{"compound": "AgCuZnGeTe₄", "space_group": "No. 82", "system": "(102) facet", "method": "r²SCAN", "surface energy γ [J m-2]": 0.3}